{"compound": "amorphous InGaZnO4", "system": "O atom (bonded to 3 In; 3.11 Å from the defect) (the lower in coupling of 2 such) at an O vacancy holding one H (charge -1; as H on metal; the missing O was bonded to 1 In, 1 Ga and 1 Zn; nearest metals In at 1.5 Å, Ga at 1.6 Å, Ga at 2.6 Å, Ga at 3.5 Å and Ga at 3.6 Å)", "method": "r²SCAN", "remark": "such values missed their lab check; a learned potential made the glass; the structure isn't a minimum in HSE06; metals trap two of the electrons, and in HSE06 such forms are almost never as stable as charge +1", "quadrupole coupling C_Q of ¹⁷O [MHz]": 4.87, "field-gradient asymmetry η": 0.35}